| Formula | Space group | Method | Remark | Hole effective mass mh* harmonically averaged over directions [m₀] |
|---|---|---|---|---|
| CsLaPbF6 | P321 | DFT (PBEsol) | doubtful | 3.890 |